Calculated properties

[PBEsol on HSE06 geometries] silicon, substitutional Te atom (Te_{Si}), charge +1, spin 1/2, about Td symmetry, nucleus: Si with 3 Si at 2.34 Å and 1 Te at 2.65 Å, with the most spin, mean of 4 alike (remark: probably depends on the cell's size; sensitive to the k-mesh; the isotropic part lacks core polarization): ²⁹Si a_iso = -7.47 MHz, anisotropic HF interaction constant b for ²⁹Si (defined by A∥ = a + 2b) = -7.78 MHz